According to r2SCAN+rVV10, Rb2LiInBi2 in Ibam has an average Bader volume per Rb atom of 32.3 Å3, an average Bader volume per Li atom of 4.5 Å3, an average Bader volume per In atom of 26.8 Å3 and an average Bader volume per Bi atom of 58.5 Å3.
At the DFT-r2SCAN level, the nickel zinc boride Ni5ZnB2 in Immm shows a Ni 3d projected DOS at the Fermi level (states/eV per Ni atom) of 0.37, a Zn 3d projected DOS at the Fermi level (states/eV per Zn atom) of 0.007 and a B 2p projected DOS at the Fermi level (states/eV per B atom) of 0.21.